First-principles data

Zr₅PdGe₂ (space group Cmcm) was studied in r²SCAN, where its shear modulus equals 54 GPa and its Young's modulus of elasticity equals 143 GPa.
Within r²SCAN+rVV10, SiOS₃ (space group P1) is found to have a bulk modulus K of 12 GPa.